DFT results

Ba₂Mg₂Ga (C2/c), (010) surface, thickness t = 11.1 Å / r2SCAN+D3(BJ) / average DOS within approximately ±0.2 eV of the Fermi level 0.745 states/eV per atom
Cu₂MoCl₆ (R3), 2D sheet, layer number N = 1 / r2SCAN+D3(BJ) / average DOS within approximately ±0.2 eV of the Fermi level 0.574 states/eV per atom / spin polarization near the Fermi level 99.99 % / maximum local spin moment 1.816 μB
BaPtZn (P63/mmc), (11-20) surface, 4.4 Å film / r2SCAN+SOC (remark: doubtful) / average DOS within approximately ±0.2 eV of the Fermi level 0.441 states/eV per atom
Zr₃Mn₂Zn (P4/mmm), (110) surface, thickness t = 9.0 Å / MS1 / average DOS within approximately ±0.2 eV of the Fermi level 0.885 states/eV per atom / spin polarization near the Fermi level -45.63 % / maximum local spin moment 3.121 μB
La₃Al₃Si (Imm2), (010) surface, thickness t = 6.6 Å / r2SCAN+SOC / average DOS within approximately ±0.2 eV of the Fermi level 0.850 states/eV per atom
Ba2SrSn2Sb4 (C2/m) / SG4 / average DOS within approximately ±0.2 eV of the Fermi level 0.282 states/eV per atom
Ni₂Sn (P6₃/mmc), (112̄0) surface, thickness t = 8.5 Å / SOGGA / average DOS within approximately ±0.2 eV of the Fermi level 0.759 states/eV per atom
PtB (P-3m1), (11-20) surface, 6.1 Å film / DFT (r2SCAN) / average DOS within approximately ±0.2 eV of the Fermi level 0.250 states/eV per atom
LaYAuZn (P4mm) / vdW-DF-C09 / average DOS within approximately ±0.2 eV of the Fermi level 0.894 states/eV per atom / Fermi velocity averaged over the Fermi surface 3.014 10⁵ m/s
ZrMoS2Te2 (Cm), sheet, 2 layers / DFT-LDA / average DOS within approximately ±0.2 eV of the Fermi level 0.783 states/eV per atom
Sc₃AsTe (P2₁/m), (100) surface, thickness t = 19.2 Å / DFT (PBEsol) / average DOS within approximately ±0.2 eV of the Fermi level 1.016 states/eV per atom
Ba₂CuZn (R3m) / MVS / average DOS within approximately ±0.2 eV of the Fermi level 0.893 states/eV per atom / Fermi velocity averaged over the Fermi surface 3.717 10⁵ m/s
TiV₂, (101̄0) thin film, approximately 13 Å thick, with Ta on the outermost V sites / DFT (PBEsol) / average DOS within approximately ±0.2 eV of the Fermi level 1.661 states/eV per atom
La₂Ir₂Ni (Immm), (100) surface, thickness t = 4.3 Å / BLYP / average DOS within approximately ±0.2 eV of the Fermi level 1.297 states/eV per atom
CoCu5Al4 (C2/m) / DFT (r2SCAN) / average DOS within approximately ±0.2 eV of the Fermi level 0.343 states/eV per atom / spin polarization near the Fermi level -25.99 % / maximum local spin moment 1.663 μB
Sc₃Mo₄ (I4/mmm) / HISS / average DOS within approximately ±0.2 eV of the Fermi level 0.573 states/eV per atom
La₃Ag₂Zn, (110) thin film, film thickness ~11 Å, {110}-oriented with respect to the parent cubic axes / PBEsol+D3(BJ)-ATM / average DOS within approximately ±0.2 eV of the Fermi level 1.050 states/eV per atom
CsCl-type CaHg (Pm3̄m), (110) surface, thickness t = 10.5 Å / rev-vdW-DF2 / average DOS within approximately ±0.2 eV of the Fermi level 0.716 states/eV per atom
HfTiN (C2/m), (001) surface, thickness t = 14.5 Å / DFT (r2SCAN) / average DOS within approximately ±0.2 eV of the Fermi level 0.748 states/eV per atom
TiRu₂Si, (110) thin film, approximately 15 Å thick, with Pb on the outermost Si sites / hybrid DFT (HSE06) / average DOS within approximately ±0.2 eV of the Fermi level 0.248 states/eV per atom
RhPt₂Bi₄, (001) thin film, ~12 Å thick, indexed on the ordered crystal's axes, outermost Bi replaced by Sb / MGGAC / average DOS within approximately ±0.2 eV of the Fermi level 0.531 states/eV per atom
CaTi₂Ga₄ (I4/mmm) / r2SCAN+SOC / average DOS within approximately ±0.2 eV of the Fermi level 0.781 states/eV per atom
Au₃In₄Bi₃ (P3m1) / HSE12 (remark: doubtful) / average DOS within approximately ±0.2 eV of the Fermi level 0.320 states/eV per atom
CrZrCN (R3m), (112̄0) surface, thickness t = 7.9 Å / DFT (PBEsol) (remark: not the ground state; doubtful) / average DOS within approximately ±0.2 eV of the Fermi level 0.488 states/eV per atom / spin polarization near the Fermi level 5.62 % / maximum local spin moment 1.503 μB
BaMg (P4/mmm), (110) surface, thickness t = 12.2 Å / hybrid DFT (HSE06) / average DOS within approximately ±0.2 eV of the Fermi level 0.846 states/eV per atom
Sn3AsTe2, (110) film, about 12 Å thick (on the ordered crystal's own axes), with Ti for the outermost Sn / DFT (PBEsol) (remark: doubtful) / average DOS within approximately ±0.2 eV of the Fermi level 0.627 states/eV per atom
Ni₃AuBi₈ (R3̄), (0001) surface, thickness t = 11.2 Å / SG4 (remark: doubtful: the cells may differ in a second way, such as a distortion that only some of them made, so their differences needn't come from the stated change) / average DOS within approximately ±0.2 eV of the Fermi level 0.674 states/eV per atom
Hf₂NiSi₂ (C2/m), (010) surface, thickness t = 7.7 Å / HSEsol / average DOS within approximately ±0.2 eV of the Fermi level 0.435 states/eV per atom
NbV₂C (Cmcm), (010) surface, thickness t = 8.8 Å / r2SCAN+D3(BJ)-ATM / average DOS within approximately ±0.2 eV of the Fermi level 0.823 states/eV per atom
KRh₂P₂ (I4/mmm), (100) surface, thickness t = 5.8 Å / hybrid DFT (HSE06) / average DOS within approximately ±0.2 eV of the Fermi level 0.541 states/eV per atom
MAX-phase Ti₂GaC, (112̄0) surface, thickness t = 7.6 Å / hybrid DFT (HSE06) / average DOS within approximately ±0.2 eV of the Fermi level 0.490 states/eV per atom
TaMo₈ (I4/mmm), (100) surface, thickness t = 9.4 Å / DFT (r2SCAN) (remark: doubtful) / average DOS within approximately ±0.2 eV of the Fermi level 0.913 states/eV per atom